First-principles data

an In vacancy near the interface of amorphous HfO2 on amorphous In2O3, 3.0 Å into the amorphous In2O3 from interface 1 | HSE (remark: one site in one model; the glass itself may hold the carrier; includes a wider rearrangement of the stack; this method missed its lab check) | defect level (+3/+1) above EV of a-In2O3: 0.92 eV | defect level (+1/-1) above EV of a-In2O3: 1.51 eV